Calculated properties

Crystal & Case & Theory & Remark & Result \\
\hline
amorphous TiO$_{2}$ network & reaction Ti-O + NH3 → Ti-NH2 + H-O of one molecule with one Ti-O bond, at one 1.79 Å bond picked for a low product, with the attacked Ti bonded to 5 O, and the leaving O to 2 Ti at an angle of 138° to the bond, before the molecule comes & r²SCAN+rVV10 & a learned potential made the glass & partial charge of the attacked titanium from Bader analysis 2.27 e; partial charge (Bader) on the leaving O -1.07 e \\
amorphous SrTiO$_{3}$ network & reaction Ti-O + H2O → Ti-OH + H-O of one molecule with one Ti-O bond, at one 1.96 Å bond picked for a low product, with the attacked Ti bonded to 5 O, and the leaving O to 2 Ti and 1 Sr at angles of 103° and 121° to the bond, with the molecule beside it, before it reacts & r²SCAN+rVV10 & a learned potential made the glass; other bonds change too & partial charge of the attacked titanium from Bader analysis 2.20 e; partial charge (Bader) on the leaving O -1.28 e; QTAIM charge of the molecule's O atom -1.35 e; Bader charge of the transferred hydrogen 0.64 e \\
amorphous TiSi$_{2}$O$_{6}$ network & reaction Ti-O + H2O → Ti-OH + H-O of one molecule with one Ti-O bond, at one 2.18 Å bond picked for a low transition state and for a low product, with the attacked Ti bonded to 6 O, and the leaving O to 3 Ti at angles of 92° and 98° to the bond, before the molecule comes & r²SCAN+rVV10 & a learned potential made the glass & partial charge of the attacked titanium from Bader analysis 2.30 e; partial charge (Bader) on the leaving O -1.17 e \\